{"formula": "CuAl", "sg": "C2/m", "case": "0.2 at% Cu above stoichiometry, axes chosen so that β = 125°", "xc": "PBEsol + dilute-defect thermodynamics", "remark": "the same calculation in r2SCAN missed its lab check on diffusion in compounds", "effective activation energy at 300 °C of diffusion by the Al vacancy, formation plus migration (along b) [eV]": 1.51, "effective activation energy at 300 °C of diffusion by the Cu vacancy, formation plus migration (along b) [eV]": 1.92, "effective activation energy at 300 °C of diffusion by the Al interstitial, formation plus migration (along b) [eV]": 2.00, "effective activation energy at 300 °C of diffusion by the Cu interstitial, formation plus migration (along b) [eV]": 1.68}
{"formula": "ZrAl", "sg": "Cmcm", "case": "0.2 at.% excess Zr", "xc": "r2SCAN + dilute-defect thermodynamics", "remark": "this method missed its lab check on diffusion in compounds; a lower path may exist", "effective activation energy at 300 °C of diffusion by the Al vacancy, formation plus migration (along b) [eV]": 6.45, "effective activation energy at 300 °C of diffusion by the Al antisite-vacancy pair, formation plus migration (along b) [eV]": 8.20, "effective activation energy at 300 °C of diffusion by the Zr antisite-vacancy pair, formation plus migration (along b) [eV]": 3.56, "effective activation energy at 300 °C of diffusion by the divacancy, formation plus migration (along b) [eV]": 6.62}
{"formula": "zirconium trialuminide (Al₃Zr)", "sg": "Pm3̄m", "case": "0.2 at% Zr above stoichiometry", "xc": "r2SCAN + dilute-defect thermodynamics", "remark": "this method missed its lab check on diffusion in compounds", "effective activation energy at 300 °C of diffusion by the Al vacancy, formation plus migration [eV]": 1.40, "effective activation energy at 300 °C of diffusion by the Zr vacancy, formation plus migration [eV]": 5.08, "effective activation energy at 300 °C of diffusion by the Al antisite-vacancy pair, formation plus migration [eV]": 7.79, "effective activation energy at 300 °C of diffusion by the Zr antisite-vacancy pair, formation plus migration [eV]": 1.46, "effective activation energy at 300 °C of diffusion by the Al interstitial, formation plus migration [eV]": 3.69, "effective activation energy at 300 °C of diffusion by the Zr interstitial, formation plus migration [eV]": 4.68}
{"formula": "Ru₂Al₃", "sg": "I4/mmm", "case": "0.2 at% Ru above stoichiometry", "xc": "PBEsol + dilute-defect thermodynamics", "remark": "the same calculation in r2SCAN missed its lab check on diffusion in compounds; uses lower magnetic states in which it wasn't relaxed", "effective activation energy at 300 °C of diffusion by the Al vacancy, formation plus migration (in the basal plane) [eV]": 2.32, "effective activation energy at 300 °C of diffusion by the Ru vacancy, formation plus migration (in the basal plane) [eV]": 5.61, "effective activation energy at 300 °C of diffusion by the Al antisite-vacancy pair, formation plus migration (in the basal plane) [eV]": 8.92, "effective activation energy at 300 °C of diffusion by the Ru antisite-vacancy pair, formation plus migration (in the basal plane) [eV]": 1.91, "effective activation energy at 300 °C of diffusion by the divacancy, formation plus migration (in the basal plane) [eV]": 5.56, "effective activation energy at 300 °C of diffusion by the Al interstitial, formation plus migration (in the basal plane) [eV]": 5.89}
{"formula": "Al₂Y", "sg": "Fd3̄m", "case": "0.2 at% Al above stoichiometry", "xc": "PBEsol + dilute-defect thermodynamics", "remark": "the same calculation in r2SCAN missed its lab check on diffusion in compounds", "effective activation energy at 300 °C of diffusion by the Al vacancy, formation plus migration [eV]": 3.03, "effective activation energy at 300 °C of diffusion by the Y vacancy, formation plus migration [eV]": 1.44, "effective activation energy at 300 °C of diffusion by the Al antisite-vacancy pair, formation plus migration [eV]": 2.23, "effective activation energy at 300 °C of diffusion by the Y antisite-vacancy pair, formation plus migration [eV]": 6.51, "effective activation energy at 300 °C of diffusion by the divacancy, formation plus migration [eV]": 3.56, "effective activation energy at 300 °C of diffusion by the Al interstitial, formation plus migration [eV]": 3.36}
{"formula": "Pt2Al3", "sg": "P-3m1", "case": "0.2 at.% excess Pt", "xc": "PBEsol + dilute-defect thermodynamics", "remark": "the same calculation in r2SCAN missed its lab check on diffusion in compounds", "effective activation energy at 300 °C of diffusion by the Al vacancy, formation plus migration (in the basal plane) [eV]": 2.12, "effective activation energy at 300 °C of diffusion by the Pt vacancy, formation plus migration (in the basal plane) [eV]": 5.26, "effective activation energy at 300 °C of diffusion by the Pt antisite-vacancy pair, formation plus migration (in the basal plane) [eV]": 2.51, "effective activation energy at 300 °C of diffusion by the Al interstitial, formation plus migration (in the basal plane) [eV]": 3.05, "effective activation energy at 300 °C of diffusion by the Pt interstitial, formation plus migration (in the basal plane) [eV]": 2.19}
{"formula": "Al3Ni", "sg": "Pnma", "case": "0.2 at.% excess Ni", "xc": "RPBE + dilute-defect thermodynamics", "remark": "the same calculation in r2SCAN missed its lab check on diffusion in compounds", "effective activation energy at 300 °C of diffusion by the Al vacancy, formation plus migration (along a) [eV]": 1.64, "effective activation energy at 300 °C of diffusion by the Al interstitial, formation plus migration (along a) [eV]": 2.73, "effective activation energy at 300 °C of diffusion by the Ni interstitial, formation plus migration (along a) [eV]": 1.60}